First-principles data

| Formula | System | Method | Remark | Initial-state O 1s core-level binding energy shift relative to the O average in the defect-free film [eV] | ΔE_B(O 1s, initial state) with respect to the same site in the defect-free cell [eV] |
|---|---|---|---|---|---|
| amorphous InGaZnO₄ with a low mass density of 5.53 g cm⁻³ | O atom (bonded to 3 In; 2.95 Å from the defect) at an O vacancy holding one H (charge -1; as H on metal; the missing O was bonded to 4 In; nearest metals In at 1.9 Å, In at 2.0 Å, In at 2.5 Å, In at 2.7 Å and Ga at 3.6 Å) | r2SCAN meta-GGA | not checked against measurements; a learned potential made the glass; metals trap two of the electrons, and in HSE06 such forms are almost never as stable as charge +1; includes a lasting rearrangement of the glass; without the cell's charged background, about 0.2 eV higher per unit of positive charge; with the core hole its sign may differ | -0.84 | -0.55 |